vdW-DF2 run on Sr3Bi2Se6 [R-3m] finished: computed band gap = 0.73 eV
r²SCAN+SOC run on tetragonal Sr2InBi5 [I4/mmm, #139], initial space group I4/mmm finished: formation energy = -0.49 eV per atom
TM run on LaGeNbO6 [P-31c] finished: formation energy = -2.70 eV per atom
r2SCAN run on rhombohedral CaZn3Se3Te [R3m, #160] finished: formation energy = -0.99 eV per atom
PBEsol run on Sc8AsPBi6 [Immm], -1% biaxial strain in the (100) plane finished: volume = 24.0 Å³ per atom
r2SCAN run on monoclinic Zr4AsSe5 [C2/m, #12] finished: density of states within about 0.2 eV of the Fermi level = 0.394 states/eV per atom
PET-MAD-S 1.6+D3(BJ) (machine-learned potential) run on monoclinic LiCdBr3 [C2/m, #12] finished: lowest optical phonon at the zone centre (negative if imaginary) = 21.09 cm⁻¹
PBEsol run on rhombohedral Y2CoTiO6 [R-3, #148] (remark: without LO-TO splitting) finished: highest zone-center phonon = 700 cm⁻¹